{"formula": "TaVC2", "sg": "P-6m2", "xc": "PBE", "average DOS within approximately ±0.2 eV of the Fermi level [states/eV per atom]": 0.584, "Fermi-surface average of v_F [10⁵ m/s]": 4.336}
{"formula": "CsHgBr₃", "sg": "Pm-3m", "xc": "PBE+D3(BJ)", "remark": "doubtful", "average DOS within approximately ±0.2 eV of the Fermi level [states/eV per atom]": 0.145}
{"formula": "CuAl₆", "sg": "R-3", "case": "in the AgAl₆ lattice", "xc": "LDA+SOC", "average DOS within approximately ±0.2 eV of the Fermi level [states/eV per atom]": 0.382}
{"formula": "tetragonal TaNi₃", "xc": "PBEsol", "average DOS within approximately ±0.2 eV of the Fermi level [states/eV per atom]": 0.374, "Fermi-surface average of v_F [10⁵ m/s]": 4.372, "G_H [GPa]": 104.8, "aggregate Young's modulus Y (VRH) [GPa]": 275.5, "stiffness matrix element C11 [GPa]": 335.1, "stiffness matrix element C12 [GPa]": 220.0}
{"formula": "Ti₂NbC₂N", "sg": "I4mm", "xc": "PBEsol", "average DOS within approximately ±0.2 eV of the Fermi level [states/eV per atom]": 0.348, "G_H [GPa]": 208.6, "aggregate Young's modulus Y (VRH) [GPa]": 506.4, "stiffness matrix element C11 [GPa]": 567.6, "stiffness matrix element C12 [GPa]": 190.9, "stiffness matrix element C13 [GPa]": 129.4}
{"formula": "rock-salt ScSb", "sg": "Fm-3m", "xc": "r2SCAN", "average DOS within approximately ±0.2 eV of the Fermi level [states/eV per atom]": 0.146, "G_H [GPa]": 40.97, "aggregate Young's modulus Y (VRH) [GPa]": 103.0, "stiffness matrix element C11 [GPa]": 160.4, "stiffness matrix element C12 [GPa]": 25.72, "stiffness matrix element C44 [GPa]": 29.03}
{"formula": "HfZrTi₂N₄", "sg": "I-4m2", "xc": "r2SCAN", "average DOS within approximately ±0.2 eV of the Fermi level [states/eV per atom]": 0.389}
{"formula": "Ta₂WN₃", "sg": "P-6m2", "xc": "r2SCAN", "average DOS within approximately ±0.2 eV of the Fermi level [states/eV per atom]": 0.354}
{"formula": "TiMo₃", "sg": "Cmmm", "xc": "LDA", "average DOS within approximately ±0.2 eV of the Fermi level [states/eV per atom]": 0.881, "Fermi-surface average of v_F [10⁵ m/s]": 4.542}
{"formula": "CoSn", "sg": "Pm-3m", "case": "in the CoGa lattice", "xc": "r2SCAN", "average DOS within approximately ±0.2 eV of the Fermi level [states/eV per atom]": 0.791, "Fermi-surface average of v_F [10⁵ m/s]": 2.825, "spin polarization around the Fermi energy [%]": -66.63, "maximum site-projected spin moment [μ_B]": 0.585, "polarization-averaged intraband plasma energy [eV]": 5.862, "orientation-averaged ρλ product [10⁻¹⁶ Ω m²]": 8.268}
{"formula": "L12 ZrIr3", "sg": "Pm-3m", "xc": "PBE", "average DOS within approximately ±0.2 eV of the Fermi level [states/eV per atom]": 0.708, "Fermi-surface average of v_F [10⁵ m/s]": 5.002, "G_H [GPa]": 153.8, "aggregate Young's modulus Y (VRH) [GPa]": 387.9, "stiffness matrix element C11 [GPa]": 408.0, "stiffness matrix element C12 [GPa]": 202.2}
{"formula": "Ti2CIn", "sg": "P63/mmc", "xc": "PBEsol", "average DOS within approximately ±0.2 eV of the Fermi level [states/eV per atom]": 0.303}